compound & case & theory & remark & d$_{33}$,f along the film normal [pm/V] \\
\hline
wurtzite-type AlN with zinc substituted on 16.7% and silicon on 16.7% of the cation sites & (0001) film at -2% biaxial strain, one quasi-random Al32Zn8Si8N48 cell, single domain & r2SCAN+rVV10 & this method missed its lab check & 2.01 \\
Pca2₁ Hf$_{0.5}$Zr$_{0.5}$O$_2$ with 3.12% Mg on cation sites, compensated by vacancies on 1.56% of O sites & (111) film at +2% biaxial strain, one quasi-random Zr16Hf15MgO63 cell, single domain, axis 1 the long one and 3 along the polarization as counted from fluorite & LDA & not checked against measurements & 2.88 \\